| formula | system | theory | remark | reaction energy (from the separated reactants to the adsorbed products) [eV] |
|---|---|---|---|---|
| clean Mo(110) | reaction SiH2(NEt2)2 → SiH(NEt2)2* + H* (SiH2(NEt2)2 = bis(diethylamino)silane), 1.12 nm² cell | rev-vdW-DF2//r²SCAN+rVV10 | not checked against measurements | -3.36 |
| bare Ru(0001) | reaction BuCHCH2 → C6H11* + H* (by C-H scission; BuCHCH2 = 1-hexene), 1.01 nm² cell | rev-vdW-DF2//r²SCAN+rVV10 | not checked against measurements | -2.10 |